SnHg2SiAs4 (No. 82); DFT (LDA); enthalpy of formation: 0.00 eV/atom
Al2GaB2N5 (No. 44); DFT (PBEsol); enthalpy of formation: -1.04 eV/atom
InSc3Zn2O8 (No. 166); DFT (LDA) (remark: doubtful: it includes the strain energy of another functional's geometry); enthalpy of formation: -3.06 eV/atom
AsPO4 (No. 63); MACE-MPA-0 (machine-learned potential) (remark: doubtful: it relaxed to a cell whose proportions differ from the given one's by over 8%); enthalpy of formation: -1.85 eV/atom
SnRaCl6 (No. 148); PET-MAD-S 1.6 (machine-learned potential); enthalpy of formation: -1.82 eV/atom
Ti2CN (No. 156); DFT (PBEsol); enthalpy of formation: -1.45 eV/atom
SnZnCu4 (No. 216); hybrid DFT (HSE06) (remark: doubtful: it includes the strain energy of another functional's geometry); enthalpy of formation: 0.00 eV/atom
Pd2AgSn2 (P-3m1); WC; enthalpy of formation: -0.37 eV/atom
CrBa2TeO6 (No. 225); hybrid DFT (HSE06); enthalpy of formation: -2.11 eV/atom
Ti2InN (R-3m); rVV10; enthalpy of formation: -1.03 eV/atom
CsRbCaH4 (I4mm); DFT (PBEsol); enthalpy of formation: -0.36 eV/atom
HfLi2Br2I4 (No. 12); DFT (PBEsol); enthalpy of formation: -1.32 eV/atom